First-principles data

| formula | space group | system | functional | result |
|---|---|---|---|---|
| BiInS3 | Pnma | (001) surface, 13.0 Å film | PET-MAD-S 1.6 (machine-learned potential) | γ$_{surf}$ 0.15 J/m² |
| C$_2$Mo$_2$NbTa | No. 156 | substitutional Zr on the Ta site (ZrTa), on 1 of 4 sublattice sites | r2SCAN+D3(BJ) | substitutional energy -0.05 eV |
| (010) Br$_5$ClLa$_4$ surface | No. 12 | thickness t = 6.0 Å | WC | average DOS within approximately ±0.2 eV of the Fermi level 0.745 states/eV per atom |
| (100) SbSeZr surface | No. 71 | thickness t = 9.4 Å | r²SCAN | γ$_{surf}$ 1.06 J/m² |
| (11-20) N$_2$W surface | No. 181 | thickness t = 6.8 Å | MACE-MPA-0 (machine-learned potential) | γ$_{surf}$ 2.21 J/m² |
| O1-NiO$_2$ | No. 164 | substitutional Cu on the Ni site (CuNi), on 1 of 9 sublattice sites | r2SCAN+rVV10 | substitutional energy 2.29 eV |
| HfPt3Pd4 | Immm | (010) surface, 8.0 Å film | r²SCAN | WF 4.86 eV |
| Pb$_3$S$_5$Sn$_2$ | No. 12 | substitutional As on the S site (AsS) (next to 6 Pb), on 1 of 15 sublattice sites | HSE | calculated energy separation between the highest filled and lowest empty states 0.000 eV |
| AgHfNb | No. 129 | - | r²SCAN | cell volume per atom 18.8 Å3/atom |
| (11-20) SZr$_2$ surface | No. 164 | thickness t = 10.6 Å | r2SCAN+SOC | WF 3.27 eV |
| (101) Au$_3$MgZr$_2$ surface | No. 123 | thickness t = 11.9 Å | LDA | calculated E$_g$ 0.00 eV |
| MgNiSc | - | slab model of the (001) surface, approximately 8 Å thick, indexed in the ordered unit cell, with In on the outermost Mg sites | HSE | WF 3.73 eV |